DFT results

ZrRuCo4 (space group F-43m, No. 216)
functional: GGA-PBEsol
density of states within about 0.4 eV of the Fermi level: 1.299 states/eV per atom
spin polarisation near the Fermi level: -46.09 %
largest spin moment on one atom: 1.440 μB

ZrTiNi2Ge2 (space group R3m)
functional: MACE-MPA-0 (machine-learned potential)
formation energy: -0.68 eV/atom

ordered Ga0.5Al0.5Sb (space group Pmn21, No. 31), (1 0 0) face, 8.7 Å film
functional: LAK
electron affinity: 3.70 eV

IrPt4Ni5 (space group P4/mmm, No. 123), palladium substitutional on platinum (site 2 of 2), 12.5% Pd
functional: GGA-PBEsol
density of states within about 0.4 eV of the Fermi level: 1.521 states/eV per atom
spin polarisation near the Fermi level: -19.33 %
net spin moment of the cell: 4.985 μB
largest spin moment on one atom: 0.667 μB

ordered Sn0.5Si1.5GeC (space group P3m1, No. 156)
functional: GGA-PBEsol
remark: without LO-TO splitting
highest zone-center phonon: 719 cm-1

ordered AlP0.4As0.6 (space group C2, No. 5), (1 0 0) face, 8.8 Å film
functional: HSE
theoretical band gap: 0.77 eV

stannite-type Cu2HgSiTe4, bismuth substitutional on mercury, 1 in 5
functional: r²SCAN
net spin moment of the cell: 1 μB
largest spin moment on one atom: 0.269 μB

RhSi3As2 (space group P1, No. 1)
functional: HSEsol
remark: doubtful
theoretical widest gap near the Fermi level: 0.977 eV
theoretical gap between filled and empty levels: 0.977 eV

FeCoAl2 (space group P4/mmm, No. 123), under +2.25% of biaxial strain in the (001) plane
functional: GGA-PBEsol
lattice constant a: 2.894 Å
lattice constant c: 5.576 Å

Co3Pt2Pd2Ni (space group P-4m2, No. 115)
functional: GGA-PBEsol
density of states within about 0.4 eV of the Fermi level: 1.265 states/eV per atom
spin polarisation near the Fermi level: -57.65 %
largest spin moment on one atom: 1.898 μB

MgCd4HgTe6 (space group Cm, No. 8), neutral magnesium self-interstitial, 36-atom cell, from the pure elements
functional: PET-MAD-S 1.6 (machine-learned potential)
formation energy: -0.32 eV

Ru3Ir2Co (space group P-3m1, No. 164), platinum substitutional on iridium, 12.5% Pt
functional: GGA-PBEsol
lattice constant a: 2.663 Å
lattice constant c: 12.91 Å
mean distance from the doped site to its 12 nearest neighbours: 2.690 Å
change in volume per atom: 0.248 %

nickel trialuminide (NiAl3) (space group Pnma, No. 62), lead substitutional on aluminum (3-fold site), 1 in 24
functional: mBEEF
density of states within about 0.4 eV of the Fermi level: 0.281 states/eV per atom

Cu3AsS4 (space group Pmn21, No. 31), nickel substitutional on copper (site 1 of 2), 1 in 12
functional: r²SCAN
theoretical gap between filled and empty levels: 0.000 eV

Y3PtAu2In3 (space group P-62m, No. 189)
functional: DFT-LDA
theoretical band gap: 0.00 eV

VTeI (space group P21/m, No. 11), nanosheet, 1 layer
functional: rev-vdW-DF2
magnetic moment: 0.67 μB/atom